DFT results

Task: estimate the r2SCAN shifted to the HSE06 gap result for trigonal Cs2PtC2 (#164).
Answer: refractive index at 589 nm (across c) 2.21 and refractive index at 589 nm (along c) 6.74

Task: estimate the r2SCAN shifted to the HSE06 gap result for trigonal Ba3MgTaNbO9 (#156).
Answer: refractive index at 589 nm (across c) 2.12 and refractive index at 589 nm (along c) 2.10

Task: estimate the r2SCAN shifted to the HSE06 gap result for ErAgS2 (I41md).
Answer: refractive index at 589 nm (across c) 2.76 and refractive index at 589 nm (along c) 2.65

Q: What does r2SCAN+rVV10 shifted to the HSE06 gap give for monoclinic C11H16Ag4I4N4 (#13)?
A: The refractive index at 589 nm (at 53° from c) is 1.94, the refractive index at 589 nm (along b) is 1.96 and the refractive index at 589 nm (at 23° from a) is 2.06.

Task: estimate the r2SCAN+rVV10 shifted to the HSE06 gap result for monoclinic C8H8Cl2CuN4O8 (#15).
Answer: refractive index at 589 nm (at 40° from c) 1.68, refractive index at 589 nm (along b) 1.73 and refractive index at 589 nm (at 32° from a) 1.81

Task: estimate the r2SCAN+rVV10 shifted to the HSE06 gap result for TlCdBrCl2 (Cmcm).
Answer: refractive index at 589 nm (along a) 2.03, refractive index at 589 nm (along b) 2.08 and refractive index at 589 nm (along c) 2.08

Task: estimate the r2SCAN shifted to the HSE06 gap result for tetragonal K4AcPu3O12 (#139).
Answer: refractive index at 589 nm (across c) 2.23 and refractive index at 589 nm (along c) 2.24

Task: estimate the r2SCAN+rVV10 shifted to the HSE06 gap result for LaI2Cl (Cmcm).
Answer: refractive index at 589 nm (along a) 2.20, refractive index at 589 nm (along b) 2.10 and refractive index at 589 nm (along c) 2.28

Task: estimate the r2SCAN+U+rVV10 shifted to the HSE06 gap result for Fe2PoBr8 (C2/m).
Answer: refractive index at 589 nm (along b) 2.41, refractive index at 589 nm (at 11° from a) 2.56 and refractive index at 589 nm (at 10° from c) 2.69

Q: What does r2SCAN+U shifted to the HSE06 gap give for monoclinic CaFeP4O12 (#15)?
A: The refractive index at 589 nm (at 46° from a) is 1.61, the refractive index at 589 nm (along b) is 1.62 and the refractive index at 589 nm (at 17° from c) is 1.63.

Q: What does r2SCAN+rVV10 shifted to the HSE06 gap give for triclinic Hg2SiF6 (#2)?
A: The refractive index at 589 nm (at 40° from a) is 1.69, the refractive index at 589 nm (at 52° from b) is 1.71 and the refractive index at 589 nm (at 39° from b) is 2.06.

Task: estimate the r2SCAN shifted to the HSE06 gap result for monoclinic Na2TiOS2 (#14).
Answer: refractive index at 589 nm (along c) 1.98, refractive index at 589 nm (along b) 2.14 and refractive index at 589 nm (perpendicular to the bc plane) 2.33

Q: What does r2SCAN shifted to the HSE06 gap give for triclinic AgSe (#2)?
A: The refractive index at 589 nm (at 13° from c) is 2.73, the refractive index at 589 nm (at 30° from a) is 3.38 and the refractive index at 589 nm (at 24° from b) is 4.40.

Task: estimate the r2SCAN+rVV10 shifted to the HSE06 gap result for monoclinic K2BaNpTe4 (#10).
Answer: refractive index at 589 nm (at 9° from a) 2.26, refractive index at 589 nm (nearly perpendicular to the ab plane) 2.50 and refractive index at 589 nm (along b) 3.07

Task: estimate the r2SCAN shifted to the HSE06 gap result for orthorhombic Rb3InH6 (#36).
Answer: refractive index at 589 nm (along a) 1.67, refractive index at 589 nm (along b) 1.67 and refractive index at 589 nm (along c) 1.66

Q: What does r2SCAN+U+rVV10 shifted to the HSE06 gap give for monoclinic PbMn5Br12 (#12)?
A: The refractive index at 589 nm (perpendicular to the ab plane) is 2.02, the refractive index at 589 nm (along b) is 2.08 and the refractive index at 589 nm (along a) is 2.08.

Task: estimate the r2SCAN+rVV10 shifted to the HSE06 gap result for trigonal GaSiAsTe (#156).
Answer: refractive index at 589 nm (across c) 3.69 and refractive index at 589 nm (along c) 3.61

Q: What does r2SCAN+rVV10 shifted to the HSE06 gap give for tetragonal Cs2Mg2BiSb (#99)?
A: The refractive index at 589 nm (across c) is 3.47 and the refractive index at 589 nm (along c) is 3.24.

Task: estimate the r2SCAN+rVV10 shifted to the HSE06 gap result for monoclinic RbAgI4 (#12).
Answer: refractive index at 589 nm (along b) 1.95, refractive index at 589 nm (at 41° from c) 2.02 and refractive index at 589 nm (at 33° from a) 5.69

Q: What does r2SCAN shifted to the HSE06 gap give for trigonal Rb2InRhO4 (#164)?
A: The refractive index at 589 nm (across c) is 2.33 and the refractive index at 589 nm (along c) is 2.02.

Q: What does r2SCAN shifted to the HSE06 gap give for Rb2(PF6)F2 (C2/m)?
A: The refractive index at 589 nm (along b) is 1.32, the refractive index at 589 nm (at 48° from c) is 1.34 and the refractive index at 589 nm (at 35° from a) is 1.48.

Q: What does r2SCAN shifted to the HSE06 gap give for trigonal HgGeTeO6 (#149)?
A: The refractive index at 589 nm (across c) is 2.06 and the refractive index at 589 nm (along c) is 2.05.

Q: What does r2SCAN+U shifted to the HSE06 gap give for Ag3FeF7 (Cm)?
A: The refractive index at 589 nm (along b) is 0.59, the refractive index at 589 nm (at 4° from c) is 1.57 and the refractive index at 589 nm (nearly perpendicular to the bc plane) is 1.80.

Q: What does r2SCAN+U shifted to the HSE06 gap give for monoclinic V(PO4)(OH) (#15)?
A: The refractive index at 589 nm (at 57° from a) is 1.99, the refractive index at 589 nm (along b) is 2.03 and the refractive index at 589 nm (at 28° from c) is 2.15.

Task: estimate the r2SCAN shifted to the HSE06 gap result for tetragonal ZnRuTeO6 (#102).
Answer: refractive index at 589 nm (across c) 2.48 and refractive index at 589 nm (along c) 2.82

Task: estimate the r2SCAN+U shifted to the HSE06 gap result for orthorhombic Sr2YAlCr2O7 (#46).
Answer: refractive index at 589 nm (along a) 2.24, refractive index at 589 nm (along b) 2.07 and refractive index at 589 nm (along c) 2.06

Task: estimate the r2SCAN+U shifted to the HSE06 gap result for triclinic CoP2O7 (#2).
Answer: refractive index at 589 nm (at 28° from b) 2.31, refractive index at 589 nm (at 23° from c) 2.50 and refractive index at 589 nm (at 22° from a) 2.66

Q: What does r2SCAN shifted to the HSE06 gap give for rhombohedral Cs2TlRh3F12 (#166)?
A: The refractive index at 589 nm (across c) is 1.84 and the refractive index at 589 nm (along c) is 1.75.

Q: What does r2SCAN+rVV10 shifted to the HSE06 gap give for orthorhombic Na4TlCl5 (#71)?
A: The refractive index at 589 nm (along a) is 1.76, the refractive index at 589 nm (along b) is 1.82 and the refractive index at 589 nm (along c) is 1.77.

Task: estimate the r2SCAN+rVV10 shifted to the HSE06 gap result for monoclinic Ca4Mg[B4O6(OH)6](CO3)2 (#12).
Answer: refractive index at 589 nm (at 46° from a) 1.60, refractive index at 589 nm (at 35° from c) 1.67 and refractive index at 589 nm (along b) 1.68

Task: estimate the r2SCAN+rVV10 shifted to the HSE06 gap result for monoclinic C12H12Cl2N2Pt (#15).
Answer: refractive index at 589 nm (at 3° from a) 1.65, refractive index at 589 nm (along b) 2.14 and refractive index at 589 nm (nearly perpendicular to the ab plane) 2.31

Task: estimate the r2SCAN+rVV10 shifted to the HSE06 gap result for tetragonal AcPaS4 (#123).
Answer: refractive index at 589 nm (across c) 3.50 and refractive index at 589 nm (along c) 3.17